Simulation summary

Q: What does r²SCAN ΔSCF on r²SCAN+rVV10 geometries give for a surface Al atom (bonded to 3 O, and to N of the adsorbate; 0.5 Å above the adsorbate-free surface's top heavy atom) beside the adsorbed product of the step SiMe2(NMe2)2 → SiMe2(NMe2)* + NMe2* on clean (0001)-oriented α-Al$_2$O$_3$ surface (coverage 0.73 per nm²) (remark: its lab check passed, but had no case like this; its calibration, in a metal, may not carry over; the product may have lower forms)?
A: The Al 2p3/2 BE (vs. E$_{vac}$ of the adsorbate-free surface, one-point calibration to experiment) is 77.14 eV.

Task: estimate the RPBE ΔSCF on r²SCAN+rVV10 geometries result for a surface Al atom (bonded to 6 Ru and 3 Al, and to O of the adsorbate; 0.1 Å above the adsorbate-free surface's top heavy atom) beside intact adsorbed SO2 on bare RuAl (110) substrate (coverage 1.00 per nm²) (remark: its lab check passed, but had no case like this; its calibration, in a metal, may not carry over).
Answer: Al 2p3/2 XPS peak position on a Fermi-referenced binding-energy scale calibrated with one measured line 72.37 eV

Q: What does RPBE ΔSCF on r²SCAN+rVV10 geometries give for a surface Al atom (bonded to 6 Ni and 3 Al, and to N of the adsorbate; 0.2 Å above the adsorbate-free surface's top heavy atom) beside intact adsorbed SiH2(NMe2)2 on bare NiAl (110) substrate (coverage 1.08 per nm²) (remark: its lab check passed, but had no case like this; its calibration, in a metal, may not carry over)?
A: The Al 2p3/2 XPS peak position on a Fermi-referenced binding-energy scale calibrated with one measured line is 72.89 eV.

Q: What does PBEsol ΔSCF on r²SCAN+rVV10 geometries give for a surface Al atom (bonded to 6 Al, and to Cl of the adsorbate; 0.4 Å above the adsorbate-free surface's top heavy atom) beside reacted HCl (split into Cl (on Al) and H (on Al)) on clean (111) surface of aluminum (coverage 0.91 per nm²) (remark: its lab check passed, but had no case like this; other products may be lower)?
A: The Al 2p3/2 XPS peak position on a Fermi-referenced binding-energy scale calibrated with one measured line is 73.00 eV and the Al 2p3/2 binding energy shift relative to the substrate peak is 0.36 eV.

Task: estimate the HSE06 ΔSCF on r²SCAN+rVV10 geometries result for an Al atom (bonded to O and 2 C, and to N of the surface) of intact adsorbed AlMe2(OiPr) on NH$_2$-terminated AlN(0001) with NH$_3$ replacing NH$_2$ on one in four of the top Al atoms (coverage 1.00 per nm²) (remark: its lab check passed, but had no case like this; the slab has an unscreened polarization field; the slab's own field lowers the top's lines by roughly 0.55 eV against the substrate's; its calibration, in a metal, may not carry over).
Answer: Al 2p3/2 BE (vs. E$_{vac}$ of the adsorbate-free surface, one-point calibration to experiment) 76.65 eV

Task: estimate the PBEsol ΔSCF on r²SCAN+rVV10 geometries result for an Al atom (bonded to 3 C) of gaseous triisopropylaluminium (Al(iPr)3) (isolated molecule) (remark: its lab check passed, but lacked some of these elements; its calibration, in a metal, may not carry over).
Answer: Al 2p3/2 BE (vs. E$_{vac}$, one-point calibration to experiment) 78.64 eV

Task: estimate the PBEsol ΔSCF on r²SCAN+rVV10 geometries result for an Al atom (in C6H19AlHfN3O2; bonded to 2 O, and to 2 O of the surface) of the adsorbed product of the step Al-O-H* + Hf(NMe2)4 → Al-O-Hf(NMe2)3* + HNMe2 (earlier: AlMe3 monomer binds at O-H and loses Me as CH4, then H2O replaces the grafted group's Me with OH, releasing CH4 (twice)) on silanol-terminated SiO$_2$ (α-cristobalite, (101) face) with 4.9 single ≡Si–OH sites per nm² (coverage 0.61 per nm²) (remark: its lab check passed, but had no case like this; its calibration, in a metal, may not carry over; the product may have lower forms).
Answer: Al 2p3/2 BE (vs. E$_{vac}$ of the adsorbate-free surface, one-point calibration to experiment) 79.82 eV